First-principles data

- Zn(OH)(H<sub>2</sub>O)<sub>2</sub>-SeH ZnSe cluster at the second transition state of aqueous Br<sub>2</sub> oxidation of its Zn-Se bond, 3 further explicit waters, etchant at 1 mol/L, multistep oxidation; at this point: Zn-Se breaks and Br-Br breaks: ωB97M-V/SMD//B3LYP-D4 Wiberg index of the scissile Zn–Se bond to the leaving group 0.06, intrinsic atomic orbital partial charge on the central zinc atom 1.54 e, IAO charge q(Se) of the leaving atom 0.04 e